crystal  case  theory  remark  binding energy per atom against isolated adatoms (positive if bound) [eV]  energy to detach one atom as an isolated adatom [eV]  energy per atom relative to the bulk metal [eV]  binding energy per atom against free atoms (positive if bound) [eV]  energy to split into adsorbed clusters of 2 and 2 atoms [eV]
Nb_4/TiO2(110) (rutile, clean surface)  minimum-energy configuration found, non-reacted with the surface  r²SCAN+rVV10  this method missed its lab check; rests on an intact structure that is metastable against reacting with the surface; depends on the slab's thickness  0.84  2.17  1.19  5.57  1.91